Computed values

With DFT-r2SCAN, we obtain for hexagonal actinium rhenium hydride (AcReH$_{9}$) [P6$_{3}$/mmc, hexagonal] an unscreened Drude plasma frequency ħω_p of 2.00 eV, a smallest principal Drude plasma energy ħω_p of 0.74 eV, a lowest plasmon energy of 1.53 eV, an interband absorption edge of 0.52 eV, an energy width of the transparent range above the plasmon of 1.82 eV and a solar-weighted absorptance of an optically thick sample of 73 %. Calculations on tetragonal Ni-Au-Zn compound Ni$_{4}$AuZn$_{5}$ [P4/mmm, tetragonal] with DFT-r2SCAN yield an unscreened Drude plasma frequency ħω_p of 6.34 eV, a smallest principal Drude plasma energy ħω_p of 5.88 eV, a lowest plasmon energy of 13.32 eV, a quasi-static Q$_{LSPR}$ (−ε$_{1}$/ε$_{2}$) at 633 nm of 0.68, a solar-weighted absorptance of an optically thick sample of 35 % and a visible light transmittance of a 10 nm film of 37 %. Calculations on tetragonal lanthanum iridium germanide (LaIr$_{2}$Ge) [I4$_{1}$/amd, tetragonal] with DFT-r2SCAN yield an unscreened Drude plasma frequency ħω_p of 1.98 eV, a smallest principal Drude plasma energy ħω_p of 1.72 eV, a lowest plasmon energy of 14.77 eV, a solar-weighted absorptance of an optically thick sample of 47 %, a visible light transmittance of a 10 nm film of 21 % and a hyperbolic bandwidth of 0.00 eV. Calculations on MgNi2In4 [R-3m] with DFT-r2SCAN yield an unscreened Drude plasma frequency ħω_p of 5.87 eV, a smallest principal Drude plasma energy ħω_p of 3.96 eV, a lowest plasmon energy of 12.20 eV, a quasi-static Q$_{LSPR}$ (−ε$_{1}$/ε$_{2}$) at 633 nm of 0.49, a solar-weighted absorptance of an optically thick sample of 30 % and a visible light transmittance of a 10 nm film of 27 %. Calculations on Sc6InGa5 [Immm] with DFT-r2SCAN yield an unscreened Drude plasma frequency ħω_p of 3.48 eV, a smallest principal Drude plasma energy ħω_p of 3.25 eV, a lowest plasmon energy of 14.03 eV, a quasi-static Q$_{LSPR}$ (−ε$_{1}$/ε$_{2}$) at 633 nm of 0.05, a solar-weighted absorptance of an optically thick sample of 42 % and a visible light transmittance of a 10 nm film of 19 %. Calculations on tetragonal ytterbium ruthenium rhodium germanide (YbRuRhGe$_{2}$) [I$\bar{4}$m2, tetragonal] with DFT-r2SCAN yield an unscreened Drude plasma frequency ħω_p of 3.66 eV, a smallest principal Drude plasma energy ħω_p of 3.40 eV, a lowest plasmon energy of 14.88 eV, a solar-weighted absorptance of an optically thick sample of 48 %, a visible light transmittance of a 10 nm film of 29 % and a hyperbolic bandwidth of 0.00 eV. With DFT-r2SCAN, we obtain for tetragonal Sr-Y-Zn compound SrYZn$_{2}$ [P4/mmm, tetragonal] an unscreened Drude plasma frequency ħω_p of 4.08 eV, a smallest principal Drude plasma energy ħω_p of 3.83 eV, a lowest plasmon energy of 11.53 eV, a quasi-static Q$_{LSPR}$ (−ε$_{1}$/ε$_{2}$) at 633 nm of 0.07, a solar-weighted absorptance of an optically thick sample of 42 % and a visible light transmittance of a 10 nm film of 31 %. With DFT-r2SCAN, we obtain for CaPd4Si4 [P42/nmc] an unscreened Drude plasma frequency ħω_p of 3.85 eV, a smallest principal Drude plasma energy ħω_p of 3.67 eV, a lowest plasmon energy of 17.35 eV, a solar-weighted absorptance of an optically thick sample of 44 %, a visible light transmittance of a 10 nm film of 23 % and a hyperbolic bandwidth of 0.00 eV. With DFT-r2SCAN, we obtain for Ca2Ni6As5 [I4/mmm] an unscreened Drude plasma frequency ħω_p of 3.99 eV, a smallest principal Drude plasma energy ħω_p of 2.98 eV, a lowest plasmon energy of 17.48 eV, a quasi-static Q$_{LSPR}$ (−ε$_{1}$/ε$_{2}$) at 633 nm of 0.09, a solar-weighted absorptance of an optically thick sample of 44 % and a visible light transmittance of a 10 nm film of 37 %. Calculations on tetragonal molybdenum chromium germanide (MoCr$_{2}$Ge) [P4$_{2}$/mmc, tetragonal] with DFT-r2SCAN yield an unscreened Drude plasma frequency ħω_p of 3.75 eV, a lowest plasmon energy of 20.37 eV, a solar-weighted absorptance of an optically thick sample of 41 %, a visible light transmittance of a 10 nm film of 18 % and an average interband ε₂ between 800 and 2500 nm of 39. Calculations on SrRh2Cu4 [I4/mmm] with DFT-r2SCAN yield an unscreened Drude plasma frequency ħω_p of 4.29 eV, a smallest principal Drude plasma energy ħω_p of 4.11 eV, a quasi-static Q$_{LSPR}$ (−ε$_{1}$/ε$_{2}$) at 633 nm of 0.23, a solar-weighted absorptance of an optically thick sample of 40 %, a visible light transmittance of a 10 nm film of 26 % and a hyperbolic bandwidth of 0.00 eV. Calculations on tetragonal yttrium nickel copper phosphide (Y$_{2}$Ni$_{3}$CuP$_{4}$) [P$\bar{4}$m2, tetragonal] with DFT-r2SCAN yield an unscreened Drude plasma frequency ħω_p of 3.60 eV, a smallest principal Drude plasma energy ħω_p of 2.98 eV, a lowest plasmon energy of 18.47 eV, a solar-weighted absorptance of an optically thick sample of 46 %, a visible light transmittance of a 10 nm film of 25 % and a hyperbolic bandwidth of 0.00 eV. Calculations on monoclinic Pd-Au-Zn compound Pd$_{5}$Au$_{2}$Zn$_{2}$ [C2/m, monoclinic] with DFT-r2SCAN yield an unscreened Drude plasma frequency ħω_p of 5.16 eV, a smallest principal Drude plasma energy ħω_p of 4.64 eV, a quasi-static Q$_{LSPR}$ (−ε$_{1}$/ε$_{2}$) at 633 nm of 0.43, a solar-weighted absorptance of an optically thick sample of 35 %, a visible light transmittance of a 10 nm film of 26 % and a hyperbolic bandwidth of 0.00 eV. Calculations on tetragonal niobium nickel arsenide (NbNi$_{7}$As$_{2}$) [I4/mmm, tetragonal] with DFT-r2SCAN yield an unscreened Drude plasma frequency ħω_p of 2.77 eV, a smallest principal Drude plasma energy ħω_p of 1.86 eV, a lowest plasmon energy of 17.42 eV, a quasi-static Q$_{LSPR}$ (−ε$_{1}$/ε$_{2}$) at 633 nm of 0.22, a solar-weighted absorptance of an optically thick sample of 38 % and a visible light transmittance of a 10 nm film of 18 %. With DFT-r2SCAN, we obtain for monoclinic magnesium iridium germanide (Mg$_{2}$Ir$_{2}$Ge) [C2/c, monoclinic] an unscreened Drude plasma frequency ħω_p of 1.82 eV, a smallest principal Drude plasma energy ħω_p of 1.37 eV, a lowest plasmon energy of 17.81 eV, a solar-weighted absorptance of an optically thick sample of 49 %, a visible light transmittance of a 10 nm film of 29 % and a hyperbolic bandwidth of 0.00 eV. With r²SCAN+rVV10, we obtain for monoclinic Y$_{4}$Bi$_{2}$AsS [P2/m, monoclinic] an unscreened Drude plasma frequency ħω_p of 3.41 eV, a smallest principal Drude plasma energy ħω_p of 3.18 eV, a lowest plasmon energy of 15.72 eV, a solar-weighted absorptance of an optically thick sample of 62 %, a visible light transmittance of a 10 nm film of 42 % and a hyperbolic bandwidth of 0.00 eV.